{"compound": "Ba4SbTe2F", "space_group": "#139", "method": "PET-MAD-S 1.6+D3(BJ) (machine-learned potential)", "Voigt–Reuss–Hill shear modulus [GPa]": 19.81, "E_Hill [GPa]": 48.17, "elastic modulus C11 [GPa]": 79.08, "elastic modulus C12 [GPa]": 8.07, "elastic modulus C13 [GPa]": 6.98, "elastic modulus C33 [GPa]": 55.55}
{"compound": "C24H15F6O8PTe8", "space_group": "#2", "method": "r²SCAN+D3(BJ)", "remark": "doubtful: the cell is unstable against strain in DFT", "Voigt–Reuss–Hill shear modulus [GPa]": 5.84, "E_Hill [GPa]": 15.59, "Poisson's ratio (Voigt–Reuss–Hill average)": 0.335}
{"compound": "VMnFeZn", "space_group": "F-43m", "method": "MACE-MPA-0 (machine-learned potential)", "Voigt–Reuss–Hill shear modulus [GPa]": 59.65, "E_Hill [GPa]": 157.2, "elastic modulus C11 [GPa]": 183.7, "elastic modulus C12 [GPa]": 123.9, "elastic modulus C44 [GPa]": 94.42, "Poisson's ratio (Voigt–Reuss–Hill average)": 0.318}
{"compound": "Fe2S3", "space_group": "P21/m", "method": "PET-OMat-S (machine-learned potential)", "Voigt–Reuss–Hill shear modulus [GPa]": 46.80, "E_Hill [GPa]": 114.5, "energy difference ΔE with respect to the C2/m phase [meV per atom]": -119.7, "Poisson's ratio (Voigt–Reuss–Hill average)": 0.223, "isotropic aggregate VP [km s⁻¹]": 5.246, "transverse acoustic velocity vT in polycrystalline form [km s⁻¹]": 3.132}
{"compound": "potassium thallium bismuth hydride (KTlBiH)", "space_group": "#156", "method": "vdW-DF2", "Voigt–Reuss–Hill shear modulus [GPa]": 7.47, "E_Hill [GPa]": 19.05, "elastic modulus C11 [GPa]": 34.81, "elastic modulus C12 [GPa]": 16.26, "elastic modulus C13 [GPa]": 7.28, "elastic modulus C33 [GPa]": 13.76}
{"compound": "cesium rubidium calcium antimonide (CsRbCa2Sb2)", "space_group": "#99", "method": "PET-OMat-S (machine-learned potential)", "Voigt–Reuss–Hill shear modulus [GPa]": 8.85, "E_Hill [GPa]": 22.64, "elastic modulus C11 [GPa]": 34.47, "elastic modulus C12 [GPa]": 5.47, "elastic modulus C13 [GPa]": 11.92, "elastic modulus C33 [GPa]": 26.53}
{"compound": "terbium copper carbide (TbCuC2)", "space_group": "#38", "method": "SevenNet-0 (machine-learned potential)", "Voigt–Reuss–Hill shear modulus [GPa]": 52.08, "E_Hill [GPa]": 136.5, "Poisson's ratio (Voigt–Reuss–Hill average)": 0.310, "isotropic aggregate VP [km s⁻¹]": 4.872, "transverse acoustic velocity vT in polycrystalline form [km s⁻¹]": 2.554, "θD from elastic constants [K]": 363.4}
{"compound": "CuPt-ordered In2PAs", "space_group": "R3m", "method": "PET-MAD-S 1.6 (machine-learned potential)", "Voigt–Reuss–Hill shear modulus [GPa]": 26.45, "E_Hill [GPa]": 69.23, "energy difference ΔE with respect to the P3m1 phase [meV per atom]": -8.40, "Poisson's ratio (Voigt–Reuss–Hill average)": 0.309, "theoretical Vickers hardness (Hv, empirical model) [GPa]": 3.994, "isotropic aggregate VP [km s⁻¹]": 4.307}
{"compound": "chromium boride (CrB3)", "space_group": "#166", "system": "fixed MoB3 cell", "method": "GGA-PBEsol", "Voigt–Reuss–Hill shear modulus [GPa]": 142.1, "E_Hill [GPa]": 319.4, "elastic modulus C11 [GPa]": 433.1, "elastic modulus C12 [GPa]": 80.18, "elastic modulus C13 [GPa]": 48.40, "elastic modulus C33 [GPa]": 177.0}
{"compound": "strontium magnesium silver phosphide (Sr3Mg2Ag2P4)", "space_group": "#164", "method": "GGA-PBEsol", "Voigt–Reuss–Hill shear modulus [GPa]": 41.12, "E_Hill [GPa]": 100.8, "elastic modulus C11 [GPa]": 132.2, "elastic modulus C12 [GPa]": 44.91, "elastic modulus C13 [GPa]": 30.59}
{"compound": "β-indium monoselenide", "system": "initial space group P63/mmc", "method": "vdW-DF3-opt2", "Voigt–Reuss–Hill shear modulus [GPa]": 13.79, "E_Hill [GPa]": 35.17, "elastic modulus C11 [GPa]": 61.84, "elastic modulus C12 [GPa]": 20.37, "elastic modulus C13 [GPa]": 11.68}
{"compound": "manganese cobalt tin silicide (Mn4Co2SnSi)", "space_group": "#115", "method": "PET-OMat-S (machine-learned potential)", "Voigt–Reuss–Hill shear modulus [GPa]": 85.13, "E_Hill [GPa]": 222.8, "elastic modulus C11 [GPa]": 328.0, "elastic modulus C12 [GPa]": 88.24, "elastic modulus C13 [GPa]": 167.8, "elastic modulus C33 [GPa]": 243.1}
{"compound": "Sn4SSe2Te", "space_group": "P4/mmm", "method": "GGA-PBEsol", "Voigt–Reuss–Hill shear modulus [GPa]": 27.91, "E_Hill [GPa]": 71.41, "elastic modulus C11 [GPa]": 89.31, "elastic modulus C12 [GPa]": 60.43, "elastic modulus C13 [GPa]": 10.50, "elastic modulus C33 [GPa]": 144.5}
{"compound": "scandium manganese silver carbide (Sc2MnAgC)", "space_group": "#123", "method": "r²SCAN", "remark": "not the ground state; doubtful", "Voigt–Reuss–Hill shear modulus [GPa]": 71.40, "E_Hill [GPa]": 175.6, "elastic modulus C11 [GPa]": 230.9, "elastic modulus C12 [GPa]": 33.29, "elastic modulus C13 [GPa]": 55.10, "elastic modulus C33 [GPa]": 226.1}
{"compound": "Rh2CoAl4", "space_group": "P4/mmm", "method": "MACE-MPA-0 (machine-learned potential)", "Voigt–Reuss–Hill shear modulus [GPa]": 77.15, "E_Hill [GPa]": 198.8, "elastic modulus C11 [GPa]": 284.1, "elastic modulus C12 [GPa]": 77.22, "elastic modulus C13 [GPa]": 106.4, "elastic modulus C33 [GPa]": 258.2}
{"compound": "Sc2MgGeO6", "space_group": "#187", "method": "SevenNet-0 (machine-learned potential)", "Voigt–Reuss–Hill shear modulus [GPa]": 61.07, "E_Hill [GPa]": 161.8, "elastic modulus C11 [GPa]": 233.7, "elastic modulus C12 [GPa]": 144.9, "elastic modulus C13 [GPa]": 113.3, "elastic modulus C33 [GPa]": 190.3}
{"compound": "CrNiCo4Al2 intermetallic", "space_group": "#166", "method": "SevenNet-0 (machine-learned potential)", "Voigt–Reuss–Hill shear modulus [GPa]": 56.52, "E_Hill [GPa]": 153.3, "elastic modulus C11 [GPa]": 289.1, "elastic modulus C12 [GPa]": 146.7, "elastic modulus C13 [GPa]": 96.68, "elastic modulus C33 [GPa]": 340.5}
{"compound": "Zn4TeSSe2", "space_group": "#1", "method": "PET-OMat-S (machine-learned potential)", "Voigt–Reuss–Hill shear modulus [GPa]": 25.63, "E_Hill [GPa]": 66.24, "highest Γ-point phonon frequency of the simulation cell [1/cm]": 278.2, "ΔE relative to the Pm ordered structure (62% unlike pairs) [meV per atom]": -3.710, "Poisson's ratio (Voigt–Reuss–Hill average)": 0.292, "isotropic aggregate VP [km s⁻¹]": 4.189}
{"compound": "barium silver sodium selenide (BaAgNaSe2)", "space_group": "#67", "method": "GGA-PBEsol", "Voigt–Reuss–Hill shear modulus [GPa]": 16.79, "E_Hill [GPa]": 43.94, "Poisson's ratio (Voigt–Reuss–Hill average)": 0.309, "isotropic aggregate VP [km s⁻¹]": 3.329, "transverse acoustic velocity vT in polycrystalline form [km s⁻¹]": 1.752}
{"compound": "Sc5Ir6Al intermetallic", "space_group": "#71", "method": "PET-OMat-S (machine-learned potential)", "Voigt–Reuss–Hill shear modulus [GPa]": 75.30, "E_Hill [GPa]": 196.8, "Poisson's ratio (Voigt–Reuss–Hill average)": 0.307, "isotropic aggregate VP [km s⁻¹]": 4.761, "transverse acoustic velocity vT in polycrystalline form [km s⁻¹]": 2.514, "θD from elastic constants [K]": 329.9}
{"compound": "Fe5CoNi2 intermetallic", "space_group": "#139", "method": "MEAM (force field)", "Voigt–Reuss–Hill shear modulus [GPa]": 35.69, "E_Hill [GPa]": 100.7, "elastic modulus C11 [GPa]": 205.4, "elastic modulus C12 [GPa]": 203.1, "elastic modulus C13 [GPa]": 159.1, "elastic modulus C33 [GPa]": 231.0}
{"compound": "AcOH", "space_group": "#166", "method": "GGA-PBEsol", "Voigt–Reuss–Hill shear modulus [GPa]": 40.90, "E_Hill [GPa]": 105.2, "elastic modulus C11 [GPa]": 157.4, "elastic modulus C12 [GPa]": 67.93, "elastic modulus C13 [GPa]": 43.73}
{"compound": "CdHg2Zn2Se5", "space_group": "R3m", "method": "GGA-PBEsol", "Voigt–Reuss–Hill shear modulus [GPa]": 17.82, "E_Hill [GPa]": 48.24, "elastic modulus C11 [GPa]": 76.42, "elastic modulus C12 [GPa]": 42.91, "elastic modulus C13 [GPa]": 39.53, "elastic modulus C33 [GPa]": 100.5}
{"compound": "barium magnesium telluride (BaMgTe2)", "space_group": "#123", "method": "vdW-DF-C09", "Voigt–Reuss–Hill shear modulus [GPa]": 20.96, "E_Hill [GPa]": 53.31, "elastic modulus C11 [GPa]": 64.25, "elastic modulus C12 [GPa]": 37.66, "elastic modulus C13 [GPa]": 13.40, "elastic modulus C33 [GPa]": 92.77}